DFT results

FeZr₂ (I4/mmm, no. 139)
functional: DFT (r2SCAN)
formation enthalpy: 0.01 eV atom⁻¹

FeNiO₅ScZn (P3m1, no. 156)
functional: r2SCAN+U
formation enthalpy: -2.14 eV atom⁻¹